Simulation summary

| compound | symmetry | method | remark | magnetization M [Bohr magnetons per atom] |
|---|---|---|---|---|
| CdNaCsS<sub>2</sub> | I-4m2 | DFT-HSE06 | - | 0.0 |
| TmPb2SbO6 | R-3 | DFT-HSE06 | 4f moments left out | 0.0 |
| Ag16RuTa15O48 | R-3 | DFT-r2SCAN | - | 0.0 |
| HgIr<sub>2</sub>Tb<sub>2</sub> | C2/c | DFT-PBEsol | 4f moments left out | 0.0 |
| Be<sub>3</sub>ScAs<sub>3</sub> | R-3 | r2SCAN+rVV10 | - | 0.0 |
| PbCa<sub>2</sub>Si<sub>3</sub>O<sub>9</sub> | P-1 | r2SCAN+rVV10 | - | 0.0 |
| Ag<sub>3</sub>O<sub>4</sub> | P2<sub>1</sub>/c | DFT-r2SCAN | the magnetic order is undecided | 0.1 |
| SnIrEr | P-62m | DFT-r2SCAN | 4f moments left out | 0.0 |
| CoMn<sub>2</sub>B<sub>2</sub> | Cmmm | DFT-r2SCAN | - | 1.4 |
| CaNi5As2 | Immm | DFT-r2SCAN | the magnetic order is undecided | 0.1 |
| Au2ZrGa | Fm-3m | DFT-r2SCAN | - | 0.0 |
| Y<sub>2</sub>N | R-3m | r2SCAN+rVV10 | - | 0.0 |
| Sc27(CN)N26 | I4mm | DFT-r2SCAN | - | 0.0 |
| MgLi<sub>5</sub> | Amm2 | r2SCAN+rVV10 | - | 0.0 |
| InScS<sub>3</sub> | I4<sub>1</sub>/amd | DFT-HSE06 | - | 0.0 |
| AlPO<sub>4</sub> | I-4 | DFT-r2SCAN | - | 0.0 |